Computed values

Task: estimate the r²SCAN + Boltzmann transport result for the (110) surface of CoSi2 in the fluorite structure after adsorption of one O atom per simulation cell (lateral cell area of 120 Å²) (remark: this method missed its lab check on pure metals; the bare face reconstructs in this cell).
Answer: complement of the specularity parameter, 1 - p (0 for specular scattering) 0.447, current-direction-averaged slope of film resistivity versus inverse thickness per surface, thick-film limit 7.76 μΩ cm nm, Δρ·d per surface, thick-film limit, I ∥ [1-10] 5.56 μΩ cm nm, Δρ·d per surface, thick-film limit, I ∥ [001] 10.04 μΩ cm nm, diffuse electron scattering cross section per defect 17.7 Å² and Δ(ρt)/nd with nd in nm⁻² (clean surface as reference) 3.08 μΩ cm nm

Q: What does PBEsol + Boltzmann transport with a constant mean free path give for Pd5InSe [P4/mmm] (r2SCAN structure) (remark: the same calculation in r2SCAN missed its lab check)?
A: The apparent Hall density at T = 295 K based on the magnitude of the average RH is 1.59 ×10²² cm⁻³ and the Hall mobility at 295 K divided by the mean free path in nm is 2.18 cm2/V·s.

Task: estimate the DLPNO-CCSD(T)/CBS//B3LYP-D4 plus ωB97M-V/SMD solvation result for the aqueous reaction CH3C(O)OOH + SiH2(OH)(SiH2SiH3) → CH3COOH + SiH2(OH)(OSiH2SiH3) (undissociated molecules at 1 mol/L in pure water, no explicit solvent) (remark: checked against only a few measurements).
Answer: ΔG_rxn at 25 °C -532.9 kJ/mol

Task: estimate the PBE0-D3(BJ)/SMD//B3LYP-D4 result for the aqueous Ge(SiH3)(OH)2-SiH3 + NH2O⁻ reaction (Ge–Si cleavage, SiGe cluster model) (associative attack at 1 molar etchant, with 3 more water molecules included explicitly) (remark: this method missed its lab check; the change with temperature is unreliable; ωB97M-V's barriers for Ge and SiGe are far above those from measured etch rates).
Answer: decadic logarithm of the Eyring–Polanyi rate per bond in s⁻¹ at 80 °C with etchant at 1 mol dm⁻³ -0.4

Task: estimate the rev-vdW-DF2 result for the reaction cyclo[C(CF3)CHC(CF3)OSiHO]* → SiHOC(CF3)(CHC(CF3)(O))* on Ir(211) (remark: not checked against measurements).
Answer: ΔEr (each adsorbed species calculated separately) 0.47 eV

Task: estimate the transition-state theory on ωB97M-V//r²SCAN+rVV10 result for HfCl4 adsorbed on a full inhibitor layer of (dimethylamino)trimethylsilane (bound by SiMe3(NMe2) + H* → SiC3H9* + C2H7N; 0.7 per nm²) on methylated amorphous SiO2 with 2.8 Si-CH3/nm² and 1.4 OH/nm² (model of SiOCH) (surface cell area 1.45 nm², p = 10 Pa) (remark: not checked against measurements; one patch of a glass that a learned potential made; the slab may have a lower form; with estimated vibrations).
Answer: log10 of the equilibrium site occupancy (fraction of sites) by the intact molecule at 250 °C, neglecting reactions -8.7

Task: estimate the CCSD(T)//PBE0-D3(BJ) result for the gas-phase reaction SiHF3 → SiF3 + H (remark: not checked against measurements).
Answer: reaction enthalpy at 298 K 422.7 kJ/mol

Q: What does hybrid DFT (HSE06) give for Ba on Mo's site in 2H-MoS2 [P63/mmc] (remark: this charge state isn't settled)?
A: The Ba–S nearest-neighbour bond length for charge -4 is 2.74 Å and the off-center distance of the Ba dopant, charge state -4 is 0.12 Å.

Task: estimate the LAK on r²SCAN geometries result for a Zn atom (bonded to 5 O; 2.51 Å from the defect) at interstitial H (charge -1; as a hydroxyl; nearest metals Zn at 2.5 Å, Ga at 2.5 Å, In at 2.6 Å, In at 2.7 Å and Zn at 3.0 Å) in reduced-density amorphous InGaZnO4 (ρ = 5.24 g cm⁻³) (remark: such values missed their lab check; a learned potential made the glass; metals trap two of the electrons, and in HSE06 such forms are almost never as stable as charge +1; includes a lasting rearrangement of the glass).
Answer: ⁶⁷Zn quadrupolar coupling constant C_Q 22.0 MHz

Task: estimate the scalar-relativistic r²SCAN result for an isolated pair of neutral Sr and W atoms (lowest electronic state found, positive if the W end is positive).
Answer: dipole moment function μ(R) at R = 0.8 Å -1.16 D, dipole moment function μ(R) at R = 0.9 Å -0.57 D, dipole moment function μ(R) at R = 1 Å -0.56 D, dipole moment function μ(R) at R = 1.1 Å -0.41 D, dipole moment function μ(R) at R = 1.2 Å -0.36 D and dipole moment function μ(R) at R = 1.3 Å -0.50 D

Task: estimate the PBEsol on r²SCAN+rVV10 geometries result for rutile-phase TiO2 containing 2 Ga in place of Ti and 1 vacant O site per 8 formula units (most stable configuration found, cell and ions fully relaxed, P1 symmetry, ideal rutile axes (a ≤ b)) (remark: this method missed its lab check).
Answer: optical relative permittivity parallel to a 6.11, bb component of the electronic dielectric tensor 6.12 and ε^∞_cc 7.01

Q: What does DFT (r2SCAN) give for an O atom (bonded to 1 In, 1 Ga and 2 Zn; 2.72 Å from the defect) at interstitial H (charge +1; as a hydroxyl; nearest metals Zn at 2.4 Å, Ga at 2.4 Å, Ga at 2.5 Å, Ga at 2.5 Å and Zn at 2.6 Å) in amorphous indium gallium zinc oxide with an atomic ratio of In:Ga:Zn = 1:3:6 (remark: not checked against measurements; a learned potential made the glass; includes a lasting rearrangement of the glass; without the cell's charged background, about 0.2 eV higher per unit of positive charge; with the core hole its sign may differ)?
A: The initial-state O 1s binding energy relative to the average for oxygen in the defect-free film is 0.24 eV and the change in the atom's initial-state O 1s binding energy on introducing the defect is -0.32 eV.

Task: estimate the DFT (PBEsol) result for the band of the Si-C stretch of CH2 bonded to C and Si (mixed with the skeletal bend at Si bonded to C, two Cl and Si; one mode per cell) at the reacting site after the step Si-H* + Si(nPr)Cl3 → Si-Si(nPr)Cl2* + HCl on Si(100)-(2×1), with one H on each dimer atom (1.2 nm² cell) (remark: not checked against measurements; the product may have lower forms; rough, from few k-points).
Answer: IR intensity per cell summed over both in-plane directions 62 km/mol

Q: What does HSE06 on r²SCAN geometries give for an O atom (bonded to 1 In, 2 Ga and 1 Zn; 3.64 Å from the defect) at interstitial H (charge -1; as a hydroxyl; nearest metals Ga at 2.3 Å, In at 2.7 Å, Ga at 2.9 Å, In at 2.9 Å and Ga at 2.9 Å) in amorphous indium gallium zinc oxide with an atomic ratio of In:Ga:Zn = 2:2:1 (remark: such values missed their lab check; a learned potential made the glass; metals trap two of the electrons, and in HSE06 such forms are almost never as stable as charge +1)?
A: The oxygen-17 quadrupolar coupling C_Q is 3.75 MHz.

Task: estimate the DFT (r2SCAN) result for an O atom (bonded to 2 In and 2 Zn; 3.17 Å from the defect) at an O vacancy (charge 0; the missing O was bonded to 1 In, 1 Ga and 1 Zn; nearest metals Ga at 1.5 Å, Zn at 1.6 Å, In at 2.2 Å, Zn at 3.3 Å and Zn at 3.4 Å) in amorphous indium gallium zinc oxide with an atomic ratio of In:Ga:Zn = 2:1:2 (remark: not checked against measurements; a learned potential made the glass; with the core hole its sign may differ).
Answer: initial-state O 1s binding energy relative to the average for oxygen in the defect-free film 0.19 eV and change in the atom's initial-state O 1s binding energy on introducing the defect -0.14 eV

Task: estimate the r²SCAN+rVV10 result for one N2 molecule in hybrid organosilica glass (SiCOH) with CH2 substituted for one in four bridging oxygens (simulation cell Si32C16O48H32) (at rest in the lowest-energy site of one cell, centered 3.03 Å from the nearest atom of the pristine glass, shortest contact N–H 2.81 Å) (remark: the glass is a bond-switching model).
Answer: Bader charge q_mol of the molecule -0.01 e, molecular bond length d 1.112 Å, largest atomic displacement u_max (glass atoms only) 0.05 Å and energy cost of deforming the glass 0.01 eV

Task: estimate the HSE06 on r²SCAN geometries result for an O atom (bonded to 2 Ga and 1 Zn; to 1 In, 2 Ga and 1 Zn without the defect; 2.85 Å from the defect) at interstitial H (charge -1; as a hydroxyl; nearest metals Ga at 2.4 Å, Zn at 2.5 Å, In at 3.1 Å, Ga at 3.4 Å and Zn at 3.7 Å) in amorphous indium gallium zinc oxide with an atomic ratio of In:Ga:Zn = 1:3:2 (remark: such values missed their lab check; a learned potential made the glass; it may ionize in a larger cell; metals trap two of the electrons, and in HSE06 such forms are almost never as stable as charge +1).
Answer: oxygen-17 quadrupolar coupling C_Q 4.76 MHz

Task: estimate the scalar-relativistic LDA result for an isolated pair of neutral H and S atoms (lowest electronic state found, relative to the separate atoms) (remark: not checked against measurements).
Answer: interatomic potential at 0.6 Å 33.01 eV, interatomic potential at 0.7 Å 17.07 eV, interatomic potential at 0.8 Å 7.596 eV, interatomic potential at 0.9 Å 2.011 eV, interatomic potential at 1 Å -1.219 eV and interatomic potential at 1.1 Å -3.009 eV

Task: estimate the r²SCAN+rVV10 result for the reaction CH3O3S* → CH3O2S* + O* at a full inhibitor layer of methanesulfonic acid (bound by MeSO3H → CH3SO3* + ½ H2; 6.1 per nm²) on W(110) (clean surface) (1.48 nm² supercell).
Answer: dTS(S–O) of the bond cleaved in the reaction 1.85 Å, minimum possible magnitude of the transition state's imaginary frequency 600 cm⁻¹ and zero-point energy correction to the activation energy -0.08 eV

Task: estimate the rev-vdW-DF2 result for CHCHO adsorbed on the Ni(111) surface (remark: this method missed its lab check).
Answer: formation energy taking CH4(g), H2O(g) and H2(g) as reference states 2.38 eV

Task: estimate the transition-state theory on optB88-vdW//r²SCAN+rVV10 result for the reaction Ru(tmm)(CO)3 → Ru(tmm)(CO)2* + CO (Ru(tmm)(CO)3 = tricarbonyl(trimethylenemethane)ruthenium) at a full inhibitor layer of aniline (bound by aniline + OH* → C6H6N* + H2O; 2.7 per nm²) on amorphous TiO2 with 4.1 OH per 100 Å² of surface (surface cell area 1.46 nm², p = 10 Pa) (remark: not checked against measurements; from a constrained structure, not a true saddle; one patch of a glass that a learned potential made; with estimated vibrations).
Answer: log10 of the site-normalized net reaction rate in s⁻¹ at 150 °C, with competing channels neglected -7.9, log10 of the site-normalized net reaction rate in s⁻¹ at 250 °C, with competing channels neglected -6.6 and log10 of the site-normalized net reaction rate in s⁻¹ at 350 °C, with competing channels neglected -5.6

Q: What does DFT (r2SCAN) give for interstitial W (W_{i}) diffusion in zinc-blende boron nitride (path: the lowest for long-range travel, charge +2) (remark: a rival form or path lies close; not checked against measurements)?
A: The lowest principal value of the migration dipole tensor, P_saddle − ⟨P_ground⟩ with the ground state averaged over its orientations (positive when it dilates the lattice) is -10.9 eV, the middle principal value of the elastic dipole difference between the transition state and the orientational average of the ground state, positive for expansion is -8.0 eV and the maximum eigenvalue of the elastic dipole difference P_saddle − ⟨Pgs⟩, with ⟨ ⟩ the average over orientations (positive = expansive) is 4.3 eV.

Task: estimate the r²SCAN-D4//ωB97X-D3(BJ) result for the gas-phase dissociative ionization e⁻ + Ti(tBu)Cl3 → Ti(tBu)Cl2 + Cl⁺ + 2 e⁻ (remark: not checked against measurements).
Answer: thermochemical threshold at 0 K 17.60 eV

Q: What does RPBE//r²SCAN+rVV10 give for the reaction SiH2Cl2(g) → SiHCl2* + H* (dissociative adsorption; SiHCl2 goes to the Sn atom and H to the Ge atom) at neighbouring atoms of two dimers in one row (bare Ge and bare Sn) on clean Ge(001)-2x1 (2.56 nm² surface cell) (remark: not checked against measurements)?
A: The E_ads of the unreacted molecule (negative = bound) is 0.33 eV and the reaction energy ΔE, separated reactants → product is -0.20 eV.

Q: What does binary-encounter-Bethe (BEB) theory on Hartree-Fock orbitals with an ωB97M-V threshold give for gaseous CuCp(thf) (name: (cyclopentadienyl)(tetrahydrofuran)copper) (remark: not checked against measurements; Hartree-Fock's electronic state may differ from DFT's)?
A: The total electron-impact ionization cross section Q_ion(50 eV) is 22.7 Å², the total electron-impact ionization cross section Q_ion(70 eV) is 24.7 Å², the total electron-impact ionization cross section Q_ion(100 eV) is 24.7 Å², the total electron-impact ionization cross section Q_ion(200 eV) is 20.7 Å², the total electron-impact ionization cross section Q_ion(500 eV) is 12.8 Å² and the total electron-impact ionization cross section Q_ion(1000 eV) is 7.99 Å².

Task: estimate the CCSD(T)//ωB97X-D3(BJ) result for PtBr⁻ formation through loss of neutral CO in DEA to gaseous PtBr(CO) (remark: not checked against measurements; includes a large, rough spin-orbit shift).
Answer: thermochemical threshold at 0 K 0.09 eV

Task: estimate the BEEF-vdW on rescaled rev-vdW-DF2 geometries result for atomic C on the Si-terminated C54-TiSi2(111) surface (axes a < b < c, 1.5 C atoms/nm², most stable site) (remark: the same calculation in rev-vdW-DF2 missed its lab check on pure metals; the clean surface is partly reconstructed; a host atom moved far off its site).
Answer: ΔE_ads(C) vs. CH4(g) − 2 H2(g) (< 0 exothermic) 1.67 eV

Q: What does CCSD(T)//ωB97X-D3(BJ) give for the gas-phase dissociative electron attachment e⁻ + BH(NMe2) → BH⁻ + NMe2 (remark: not checked against measurements)?
A: The thermochemical threshold at 0 K is 4.44 eV.

Q: What does DFT (r2SCAN) give for GaAs:O (F-43m, N_O = 3.4×10²⁰ cm⁻³, 1.56% of As sites) (regularly spaced neutral dopants, constrained to the pristine r2SCAN cell)?
A: The mean linear eigenstrain of the cell is -0.230 % and the (Δa/a)/N_dopant is -6.70 Å³.

Task: estimate the RPBE//rev-vdW-DF2 result for dissociation of adsorbed Si3H8 into adsorbed SiH3SiHSiH3 and an adsorbed H atom on Ni-terminated δ-Ni2Si(100) (axes b < a < c) (remark: an adsorbate has partly split; the barrier may be too low, as DFT didn't follow the whole path; it probably has a faster way to split).
Answer: forward barrier Ea,fwd, referenced to the adsorbed reactant 0.29 eV

Q: What does B3LYP-D4/C-PCM give for the first transition state in the aqueous cleavage of the Si-C bond of Si(CH2SiH3)2F-CH2SiH3 (a cluster model of SiC or SiCO) by HF (3 further explicit waters, etchant at 1 mol/L, associative path; at this point: Si-F forms and 2 H transfers)?
A: The d(Si–C) for the bond to the leaving group is 1.885 Å, the unsigned wavenumber of the imaginary mode is 513 cm⁻¹, the incipient Si–F bond length is 2.018 Å and the angle between the forming bond and the leaving-group bond is 85 °.

Task: estimate the DFT (r2SCAN) result for glide on (111) with slip vector 1/2[1-10] in cubic indium(III) phosphide [F-43m] (glide-set plane) (remark: not checked against measurements).
Answer: unstable stacking-fault energy, also relaxed sideways 1105 mJ/m² and position of the unstable stacking fault as a fraction of the slip vector (normal and lateral relaxation) 0.25